compound	symmetry	functional	result
TaSe$_2$ (tantalum(IV) selenide)	P6$_3$/mmc	vdW-DF-cx	heat of formation -0.82 eV atom⁻¹
CrNbS$_2$Cl$_4$	Fdd2	DFT (PBE)	net magnetic moment μ 0.00 μB/atom